crystal	case	theory	remark	result
In-Ga-O in the amorphous phase (In:Ga at. ratio 1:5)	Ga atom (bonded to 4 O; 2.52 Å from the defect) at interstitial H (charge +1; as a hydroxyl; nearest metals Ga at 2.5 Å, In at 2.6 Å, Ga at 2.6 Å, In at 2.6 Å and Ga at 2.7 Å)	LAK on r²SCAN geometries	such values missed their lab check; a learned potential made the glass	quadrupole coupling C_Q of ⁷¹Ga 22.2 MHz
Ga-Zn-O in the amorphous phase (Ga:Zn at. ratio 5:1)	Ga atom (bonded to 5 O; to 4 O without the defect; 3.37 Å from the defect) at interstitial H (charge -1; as a hydroxyl; nearest metals Ga at 2.5 Å, Ga at 2.5 Å, Ga at 2.5 Å, Zn at 2.6 Å and Ga at 3.2 Å)	LAK on r²SCAN geometries	such values missed their lab check; a learned potential made the glass; metals trap two of the electrons	quadrupole coupling C_Q of ⁷¹Ga -21.1 MHz
amorphous Ga-Zn oxide (Ga:Zn = 2:1)	Ga atom (bonded to 4 O; 3.23 Å from the defect) at an O vacancy holding two H (charge 0; as two H on metals; the missing O was bonded to 2 Ga and 2 Zn; nearest metals Zn at 1.7 Å, Ga at 2.0 Å, Ga at 2.2 Å, Zn at 2.4 Å and Zn at 3.5 Å)	HSE06 on r²SCAN geometries	such values missed their lab check; a learned potential made the glass	quadrupole coupling C_Q of ⁷¹Ga 11.7 MHz
In-Ga-O in the amorphous phase (In:Ga at. ratio 1:2)	Ga atom (bonded to 5 O; to 4 O without the defect; 2.56 Å from the defect) at interstitial H (charge -1; as a hydroxyl; nearest metals Ga at 2.5 Å, Ga at 2.6 Å, In at 2.6 Å, Ga at 2.8 Å and In at 2.8 Å)	HSE06 on r²SCAN geometries	such values missed their lab check; a learned potential made the glass; metals trap two of the electrons, and in HSE06 such forms are almost never as stable as charge +1; includes a lasting rearrangement of the glass	quadrupole coupling C_Q of ⁷¹Ga -25.2 MHz
amorphous mixed oxide of indium, gallium and zinc in the atomic proportions 2:1:3	Ga atom (bonded to 4 O at 1.79 to 1.88 Å), sample 3, generated by quenching, no defect introduced	DFT-r2SCAN	such values missed their lab check; a learned potential made the glass	quadrupole coupling C_Q of ⁷¹Ga -12.9 MHz; field-gradient asymmetry η 0.89
Ga2O3 with an amorphous structure	Ga atom (bonded to 5 O; 2.48 Å from the defect) at interstitial H (charge +1; as a hydroxyl; nearest metals Ga at 2.5 Å, Ga at 2.5 Å, Ga at 2.8 Å, Ga at 2.9 Å and Ga at 3.2 Å)	LAK on r²SCAN geometries	such values missed their lab check; a learned potential made the glass; includes a lasting rearrangement of the glass	quadrupole coupling C_Q of ⁷¹Ga -9.6 MHz
amorphous mixed oxide of indium, gallium and zinc in the atomic proportions 1:4:1	Ga atom (bonded to 5 O; 3.25 Å from the defect) at interstitial H (charge +1; as a hydroxyl; nearest metals Zn at 2.5 Å, Ga at 2.6 Å, In at 2.6 Å, Ga at 2.8 Å and Ga at 2.8 Å)	HSE06 on r²SCAN geometries	such values missed their lab check; a learned potential made the glass; includes a lasting rearrangement of the glass	quadrupole coupling C_Q of ⁷¹Ga -38.4 MHz
amorphous Ga-Zn oxide (Ga:Zn = 1:1)	Ga atom (bonded to 5 O; to 4 O without the defect; 3.43 Å from the defect) at interstitial H (charge -1; as H on metal; nearest metals Ga at 1.6 Å, Ga at 2.5 Å, Zn at 2.7 Å, Ga at 2.8 Å and Zn at 3.0 Å)	HSE06 on r²SCAN geometries	such values missed their lab check; a learned potential made the glass; usually not the lowest form at this charge; includes a lasting rearrangement of the glass	quadrupole coupling C_Q of ⁷¹Ga -22.1 MHz
amorphous mixed oxide of indium, gallium and zinc in the atomic proportions 1:3:2	Ga atom (bonded to 4 O; 2.36 Å from the defect) at an O vacancy (charge +2; the missing O was bonded to 3 Ga; nearest metals Ga at 1.9 Å, Ga at 2.1 Å, Ga at 2.4 Å, Ga at 3.3 Å and Ga at 3.3 Å)	LAK on r²SCAN geometries	such values missed their lab check; a learned potential made the glass; includes a lasting rearrangement of the glass	quadrupole coupling C_Q of ⁷¹Ga 18.2 MHz
amorphous mixed oxide of indium, gallium and zinc in the atomic proportions 3:1:1	Ga atom (bonded to 4 O at 1.81 to 1.90 Å) (the higher in coupling of 2 such), sample 6, generated by quenching, no defect introduced	HSE06 on r²SCAN geometries	such values missed their lab check; a learned potential made the glass	quadrupole coupling C_Q of ⁷¹Ga 17.4 MHz
amorphous mixed oxide of indium, gallium and zinc in the atomic proportions 2:3:1	Ga atom (neighbours O at 1.82, 1.82, 1.90 and 1.92 Å; nearest metal Ga at 2.65 Å; 3.52 Å from the defect) at an O vacancy (charge +2; the missing O was bonded to 2 Ga and 1 Zn; nearest metals Ga at 2.0 Å, Zn at 2.1 Å, Zn at 2.7 Å, Ga at 3.2 Å and Ga at 3.2 Å)	LAK on r²SCAN geometries	such values missed their lab check; a learned potential made the glass; includes a lasting rearrangement of the glass	quadrupole coupling C_Q of ⁷¹Ga 19.2 MHz; field-gradient asymmetry η 0.15
amorphous mixed oxide of indium, gallium and zinc in the atomic proportions 1:3:6	Ga atom (bonded to 4 O; 2.94 Å from the defect) at interstitial H (charge -1; as H on metal; nearest metals Zn at 1.6 Å, Zn at 1.8 Å, Zn at 2.6 Å, Ga at 2.9 Å and Ga at 3.4 Å)	DFT-r2SCAN	such values missed their lab check; a learned potential made the glass; usually not the lowest form at this charge; includes a lasting rearrangement of the glass; the sign means little, as η is near 1	quadrupole coupling C_Q of ⁷¹Ga 15.0 MHz; field-gradient asymmetry η 0.90
amorphous Ga-Zn oxide (Ga:Zn = 1:2)	Ga atom (with a share of the trapped electrons; neighbours O at 1.90, 1.93, 2.16 and 2.19 Å; nearest metal Zn at 2.78 Å; 1.78 Å from the defect) at an O vacancy with one H 2.4 Å away (charge -1; as H on metal; the missing O was bonded to 1 Ga and 3 Zn; the metals nearest to the vacant site are Zn at 1.6 Å, Ga at 1.8 Å, Zn at 2.0 Å, Zn at 2.5 Å and Zn at 3.5 Å)	DFT-r2SCAN	such values missed their lab check; a learned potential made the glass; metals trap two of the electrons, and in HSE06 such forms are almost never as stable as charge +1	quadrupole coupling C_Q of ⁷¹Ga 16.5 MHz; field-gradient asymmetry η 0.70